Formula & Case & Theory & Remark & Result \\
\hline
bare Ru(0001) slab & reaction Hf(NO3)4 → HfN4O12* (with its ring open) at a full inhibitor layer of butanethiol (bound by BuSH → C4H9S* + ½ H2; 5.7 per nm²), less one molecule per cell,, 1.57 nm² slab cell, gas phase at 10 Pa & transition-state theory on optB88-vdW//r²SCAN+rVV10 & not checked against measurements; from a constrained structure, not a true saddle; the adsorbed precursor is ionized, so this holds only at about one per cell; the inhibitors move aside, over an unknown barrier; the top may be a constrained point on the way into the layer; with estimated vibrations & log10 of the rate constant of the reaction from the adsorbed state in s⁻¹ (250 °C) 11.9 \\
bare Cu(111) slab & reaction [C5H7O2]* + HfCp2Me2 → Me* + [C5H7O2]Hf(C5H5)2Me* (HfCp2Me2 = bis(cyclopentadienyl)dimethylhafnium) at a full inhibitor layer of acetylacetone (enol) (bound by Hacac → C5H7O2* + ½ H2; 2.7 per nm²), A = 1.48 nm² per cell & r²SCAN+rVV10 & not checked against measurements & reaction energy (from the separated reactants to the adsorbed products) -1.14 eV \\
amorphous Al$_{2}$O$_{3}$ with 7.2 OH/nm² & reaction O-H* + SiHCl3 → O-SiHCl2* + HCl, A = 1.11 nm² per cell & r²SCAN+rVV10 & this method missed its lab check on barriers; a lower path may exist; an adduct forms first, over the path's highest saddle; one patch of a glass that a learned potential made; the slab has a lower form & transition-state energy of an earlier step on adsorption (relative to the separated reactants) -0.42 eV \\
(2×1)-reconstructed Si(100) with each dimer atom capped by a single Cl compared with amorphous SiO$_{2}$ bearing 4.1 OH/nm² & initial uptake of tricarbonyl(trimethylenemethane)ruthenium with no inhibitor, precursor partial pressure 10 Pa & transition-state theory on rev-vdW-DF2//r²SCAN+rVV10 (no better than guessing on published processes) & this method missed its lab check on sticking probabilities; first steps on ideal surfaces, not a film's selectivity; one patch of a glass that a learned potential made; the limits are for a further step that takes 1 s or no time; the reference surface relaxed to a lower form; the slab has a lower form; this approach missed its lab check on selectivity & lower limit of log10 of the uptake rate on Cl-terminated Si over that on SiO2 (250 °C) -10.6; lower limit of log10 of the uptake rate on Cl-terminated Si over that on SiO2 (350 °C) -8.4; upper limit of log10 of the uptake rate on Cl-terminated Si over that on SiO2 (250 °C) -8.2; upper limit of log10 of the uptake rate on Cl-terminated Si over that on SiO2 (350 °C) -4.4 \\
wurtzite CoO(0001) with 5.7 bridging OH per nm² (a model of cobalt's native oxide) & reaction O-H* + Hf(NMe2)4 → O-Hf(NMe2)3* + HNMe2 (Hf(NMe2)4 = tetrakis(dimethylamido)hafnium) at a full inhibitor layer of bis(dimethylamino)dimethylsilane (bound by SiMe2(NMe2)2 + H* → SiC4H12N* + C2H7N; 2.8 per nm²), 1.40 nm² cell & HSE06-D3(BJ)//r²SCAN+rVV10 & not checked against measurements; from a constrained structure, not a true saddle & transition-state energy (relative to the separated reactants) 5.14 eV; activation barrier (from the adsorbed state) 5.81 eV \\
clean TiN (100) facet & reaction Mo(CO)6 → Mo(CO)5* + CO* at a full inhibitor layer of 1-hexyne (bound by BuCCH → C6H9* + ½ H2; 5.6 per nm²), 1.78 nm² slab cell, gas phase at 10 Pa & transition-state theory on rev-vdW-DF2//r²SCAN+rVV10 & not checked against measurements; from a constrained structure, not a true saddle; the inhibitors move aside, over an unknown barrier; with estimated vibrations & log10 of the reaction probability per collision (250 °C) -44.8 \\
amorphous HfO$_{2}$ with 6.7 OH/nm² & tetraisopropoxohafnium adsorbed on a full inhibitor layer of aniline (bound by aniline + OH* → C6H6N* + H2O; 4.2 per nm²), less one molecule per cell,, A = 1.19 nm² per cell & r²SCAN+rVV10 & not checked against measurements; crowded by its periodic images; one patch of a glass that a learned potential made & molecular adsorption energy (negative if bound) -1.09 eV \\
amorphous SiO$_{2}$ with a methylated surface, used as a model of SiOCH, having 2.8 Si-CH$_{3}$ and 1.4 OH per square nanometer & reaction Ru(acac)2(CO)2 → Ru(acac)2(CO)* + CO (Ru(acac)2(CO)2 = bis(acetylacetonato)dicarbonylruthenium) at a full inhibitor layer of acetic acid (bound by AcOH + OH* → C2H3O2* + H2O; 0.7 per nm²), A = 1.45 nm² per cell & r²SCAN+rVV10 & not checked against measurements; one patch of a glass that a learned potential made; the slab may have a lower form & transition-state energy (relative to the separated reactants) 1.29 eV; shift of the transition-state energy by the inhibitor (inhibited less uninhibited surface, each at its best site) 0.49 eV; reaction energy (from the separated reactants to the adsorbed products) 0.91 eV; reaction energy (from the separated reactants to the separated products) 1.22 eV \\
bare W(110) & reaction Hf(NMe2)4 → Hf(NMe2)3* + NMe2* (Hf(NMe2)4 = tetrakis(dimethylamido)hafnium) at a full inhibitor layer of (tert-butyl)(dimethylamino)dimethylsilane (bound by SiMe2(tBu)(NMe2) → SiC8H20N* + ½ H2; 2.0 per nm²), 1.48 nm² cell, gas at 10 Pa & transition-state theory on rev-vdW-DF2//r²SCAN+rVV10 & not checked against measurements; a higher saddle may lie on the way; the inhibitors move aside, over an unknown barrier; with estimated vibrations & log10 of the rate constant of the reaction from the adsorbed state in s⁻¹ (250 °C) -23.9 \\
4H-SiC(0001), with one H on each top Si atom & reaction Si-H* + Hf(MeCp)2Me(OMe) → Si-Hf(MeCp)2(OMe)* + CH4 (Hf(MeCp)2Me(OMe) = methoxo(methyl)bis(methylcyclopentadienyl)hafnium), 0.98 nm² cell & r²SCAN+rVV10 & this method missed its lab check on barriers; a lower path may exist; on the hexagonally stacked one of this polytype's two terraces & activation barrier (from the adsorbed state) 2.31 eV; transition-state energy (relative to the separated reactants) 1.70 eV \\
bare Mo(110) slab & reaction C2H5O* → C2H5* + O* at a full inhibitor layer of ethanol (bound by EtOH → C2H5O* + ½ H2; 5.9 per nm²), A = 1.54 nm² per cell & optB88-vdW//r²SCAN+rVV10 & r2SCAN+rVV10 missed its lab check on layers' densities and losses; the reference surface relaxed to a lower form; the top and products are at different molecules of the layer & activation barrier 0.81 eV \\
Cu2O(100) with 5.6 bridging OH per nm² (a model of copper's native oxide) & HfCl4 adsorbed on a full inhibitor layer of 3-hexyne (bound by hexyne + H* → C6H11*; 2.8 per nm²), 1.43 nm² cell & transition-state theory on r²SCAN+rVV10 & not checked against measurements; it binds more strongly between the inhibitors; with estimated vibrations & Arrhenius activation energy of molecular desorption (250 °C) 1.52 eV; log10 of the prefactor of molecular desorption in s⁻¹ (250 °C) 18.2; log10 of the rate constant of molecular desorption in s⁻¹ (250 °C) 3.5; log10 of the rate constant of molecular desorption in s⁻¹ (350 °C) 5.8 \\